DFT results

With GGA-PBEsol, we obtain for LaN2V in P4/mmm, #123 an elastic-constant Debye temperature TD of 608.6 K.
Calculations on ordered Si0.5Sn0.25Ge0.25 in P-4m2, #115 ((3,3) superlattice) with MACE-MPA-0 (machine-learned potential) yield an elastic-constant Debye temperature TD of 308.2 K.
Calculations on ordered YSn0.5Ge0.5 in C2/m, #12 ((2,2) superlattice) with GGA-PBEsol yield an elastic-constant Debye temperature TD of 313.2 K.
With HSE, we obtain for Ga2MgTi2Zn in P-6m2, #187 ((1,1) superlattice) an elastic-constant Debye temperature TD of 468.5 K.
With MACE-MPA-0 (machine-learned potential), we obtain for Co3Cu in Imm2, #44 an elastic-constant Debye temperature TD of 437.4 K.
With GGA-PBEsol, we obtain for Ca2GeLuN in P4/mmm, #123 an elastic-constant Debye temperature TD of 411.0 K.
Calculations on Al2NbO8V in F-43m, #216 ((1,1) superlattice) with PET-MAD-S 1.6 (machine-learned potential) yield an elastic-constant Debye temperature TD of 583.7 K.
With r²SCAN, we obtain for MoO2Y2 in I4/mmm, #139 an elastic-constant Debye temperature TD of 343.1 K.
With GGA-PBEsol, we obtain for ordered In0.5Ga0.5P in P3m1, #156 ((2,2) superlattice) an elastic-constant Debye temperature TD of 344.4 K.
Calculations on RuV5 in Cmmm, #65 with GGA-PBEsol yield an elastic-constant Debye temperature TD of 442.1 K.
With PET-MAD-S 1.6 (machine-learned potential), we obtain for AgBr2Cu2I2 in Cmm2, #35 ((1,1) superlattice) an elastic-constant Debye temperature TD of 119.0 K.
Calculations on O4VW in Pmn2_1, #31 ((2,2) superlattice) with MACE-MPA-0 (machine-learned potential) (remark: doubtful: it relaxed to a cell whose proportions differ from the given one's by over 8%) yield an elastic-constant Debye temperature TD of 365.9 K.
Calculations on CHf3NZr3 in P3, #143 ((1,1) superlattice) with PET-OMAD-S (machine-learned potential) yield an elastic-constant Debye temperature TD of 327.8 K.
Calculations on Bi2CuFe3Sb2Te4 in Pm, #6 ((1,1) superlattice) with SevenNet-0 (machine-learned potential) (remark: not the ground state; doubtful: it relaxed to a cell whose proportions differ from the given one's by over 8%) yield an elastic-constant Debye temperature TD of 109.7 K.
With MACE-MPA-0 (machine-learned potential), we obtain for Cr6CoRh in Pm-3 (1 + 1 superlattice) an elastic-constant Debye temperature TD of 461.2 K.
With PET-OMat-S (machine-learned potential), we obtain for CoNiPd2Pt2 in P4mm, #99 ((1,1) superlattice) an elastic-constant Debye temperature TD of 318.3 K.
With PET-OMAD-S (machine-learned potential), we obtain for Y2AuPb in P21/m an elastic-constant Debye temperature TD of 203.1 K.
With EAM (force field), we obtain for Pd2Pt2NiCu3 in P4mm (1 + 1 superlattice) an elastic-constant Debye temperature TD of 275.7 K.
Calculations on ordered Hf0.5Ti0.5V3 in P4mm, #99 ((1,1) superlattice) with PET-MAD-S 1.6 (machine-learned potential) yield an elastic-constant Debye temperature TD of 241.7 K.